We ran r²SCAN+D3(BJ) on the magnesium vanadium iodide Mg$_2$VI$_6$ in No. 162 and found that its length of lattice vector a is 7.141 angstrom and its c is 6.855 angstrom.
We ran DD-r²SCANH on Li$_6$P$_2$Te$_3$Se$_5$ in No. 1 and found that its theoretical energy gap is 2.58 eV.
When the (100) surface of TaIrO4 in C2/m (5.9 Å film) is calculated with HSE, the theoretical lowest direct bandgap is 2.770 eV.
We ran PET-MAD-S 1.6 (machine-learned potential) on Ca3Mg2Al in P4/mmm and found that its lowest zone-center optical phonon frequency (negative if imaginary) is 99.15 1/cm.
We ran GGA-PBEsol on Ba$_2$LiAg$_3$In$_3$Ge in No. 115 and found that its ΔE$_f$ is -0.29 eV atom⁻¹.
When the Pt-Ni-Al compound Pt$_2$Ni$_3$Al$_5$ in No. 123 is calculated with r²SCAN, the ΔE$_f$ is -0.80 eV atom⁻¹.
When the copper aluminum nickel oxide Cu$_4$Al$_7$NiO$_{16}$ in No. 10 (far pair) is calculated with r²SCAN+rVV10 (remark: doubtful: it includes the strain energy of another functional's geometry), the defect–defect interaction energy (negative if attractive) is 0.574 eV.
When a neutral Zr vacancy (site 1 of 2) in Zr3In in I4/mmm (36-atom cell, Zr-rich) is calculated with HSE (remark: doubtful: it includes the strain energy of another functional's geometry), the defect formation energy is 2.56 eV.
When BaSrSe2O6 in R-3 is calculated with HSE, the length of lattice vector a is 5.858 angstrom and the c is 18.31 angstrom.
When Cd$_3$ZnS$_3$Te in No. 1 is calculated with HSE, the theoretical largest gap near E$_F$ is 1.449 eV and the theoretical E$_{LUMO}$ − E$_{HOMO}$ is 1.449 eV.
When the (010) face of strontium calcium selenide SrCa$_5$Se$_6$ in No. 12 (18.9 Å film) is calculated with GGA-PBEsol, the electron affinity χ is 2.87 eV.
When the (110) face of Mg-Zr-Co compound MgZrCo$_2$ in No. 225 (4.3 Å film) is calculated with GGA-PBEsol, the density of electronic states g(E) within roughly 0.2 eV on either side of the Fermi level is 0.956 states/eV per atom.
When the Y-Sc-In-Al compound YScInAl in No. 216 is calculated with GGA-PBEsol (remark: doubtful), the average v$_F$ is 3.144 10⁵ m/s.
When SrCaSn in F-43m is calculated with PET-OMAD-S (machine-learned potential), the longitudinal wave speed c$_L$ in a polycrystal is 3.388 km/s, the shear sound speed (polycrystalline) is 1.692 km/s and the elastic-constant Debye temperature T$_D$ is 168.3 K.
When the (001) surface of rock-salt AgF in Fm-3m (9.8 Å film) is calculated with GGA-PBEsol, the mean nearest-neighbour (NN) spacing is 2.305 angstrom, the slab thickness between the outermost nuclei is 7.531 angstrom and the minimum nearest-neighbour distance is 2.264 angstrom.
We ran GGA-PBEsol on the (11$\bar{2}$0) face of Ba-Mg-Au-Ag compound BaMgAuAg in No. 160 (4.7 Å film) and found that its electron work function is 3.24 eV.
When the (10-10) surface of Au3CuIn2Sn6 in P-3m1 (3.8 Å film) is calculated with GGA-PBEsol, the electron work function is 4.31 eV.
We ran PET-OMAD-S+D3(BJ) (machine-learned potential) on Zn$_5$CdBe$_2$S$_4$Te$_4$ in No. 8 and found that its bulk elastic modulus is 65 GPa.
When the (110) face of chromium tantalum carbide CrTaC$_2$ in No. 123 (10.8 Å film) is calculated with HISS (remark: doubtful: it includes the strain energy of another functional's geometry), the E$_{surf}$ is 2.16 J/m².
We ran DFT-LDA on a neutral Pt-on-Ta antisite in Ta2RuPt in I4/mmm (32-atom cell) and found that its density of electronic states g(E) within roughly 0.4 eV on either side of the Fermi level is 0.696 states/eV per atom.
We ran vdW-DF3-opt1 on Nb substituting for Ta in TaRuPd2 in P4/mmm (1 in 8) and found that its density of electronic states g(E) within roughly 0.4 eV on either side of the Fermi level is 0.673 states/eV per atom.
When the (010) face of niobium cobalt phosphide NbCoP in No. 62 (7.1 Å film) is calculated with GGA-PBEsol, the E$_{surf}$ is 2.87 J/m².
When a neutral Al vacancy (site 3 of 3) in Al6P5Sb in C2 (36-atom cell, from the pure elements) is calculated with r²SCAN+D3(BJ)-ATM, the defect formation energy is 5.33 eV.
We ran HISS on selenium-site antimony (5-fold site) in In$_4$Se$_3$S$_2$ in No. 12 (11.1% Sb) and found that its density of electronic states g(E) within roughly 0.4 eV on either side of the Fermi level is 0.182 states/eV per atom.
We ran r²SCAN+rVV10 on the Cr-Pt-Au compound CrPt$_6$Au in No. 123 and found that its density of electronic states g(E) within roughly 0.4 eV on either side of the Fermi level is 1.033 states/eV per atom, its spin polarisation near the Fermi level is 26.57 % and its max. atomic spin moment m$_s$ is 2.886 μ_B.
We ran HSE on calcium-site strontium (site 1 of 3) in Ca$_6$Si$_2$O in No. 14 (1 in 24) and found that its theoretical largest gap near E$_F$ is 0.767 eV and its theoretical E$_{LUMO}$ − E$_{HOMO}$ is 0.767 eV.
We ran HISS on the (10$\bar{1}$0) face of ruthenium aluminum silicide RuAl$_6$Si$_2$ in No. 189 (17.5 Å film) and found that its electron work function is 3.87 eV.
We ran r²SCAN on a (010) film of Ag2Cu2TeO6 (about 9 Å thick (on the ordered crystal's own axes), with Co for the outermost Cu) and found that its electron affinity χ is 4.20 eV.
When neutral interstitial tellurium in Pt$_5$Se$_9$Te in No. 156 (45-atom cell, from the pure elements) is calculated with MACE-MPA-0 (machine-learned potential) (remark: doubtful: it includes the strain energy of another functional's geometry), the defect formation energy is 2.70 eV.
We ran HSE on indium-site zinc in indium gallium aluminum phosphide InGa$_2$AlP$_4$ in No. 6 (1 in 4) and found that its substitution energy E$_{sub}$ is 0.88 eV.
When the (100) Ni$_4$GeSi surface in No. 31 (3.7 Å film) is calculated with EV93, the electron work function is 4.21 eV.
We ran SG4 on the (11$\bar{2}$0) KBiSTe surface in No. 160 (6.4 Å film) and found that its electron affinity χ is 3.13 eV.